DFT results

## Ag grown on +2%-strained Pd(100) at 290 K and a deposition rate of 0.5 ML/s
VASP (PBE) results
descent barrier: 0.491 eV
log10 of the islands per cm²: 12.96
seed left bare at 1 ML: 17.8 %
atoms swapped into the seed: 0.0 %

## Cu grown at 355 K and 0.1 ML/s on Cu(100) under a strain of +2%
VASP (PBE) results
descent barrier: 0.671 eV
log10 of the islands per cm²: 12.57
seed left bare at 1 ML: 25.4 %
atoms swapped into the seed: 0.0 %

## Cu grown on −2%-strained Pd(100) at 310 K and a deposition rate of 0.001 ML/s
VASP (PBE) results
descent barrier: 0.490 eV
log10 of the islands per cm²: 12.56
seed left bare at 1 ML: 0.878 %
atoms swapped into the seed: 0.0 %

## Au on Pd(100) at −2% strain, at 300 K and 0.01 ML/s
VASP (PBE) results
descent barrier: 0.488 eV
log10 of the islands per cm²: 12.47
seed left bare at 1 ML: 3.53 %
atoms swapped into the seed: 0.0 %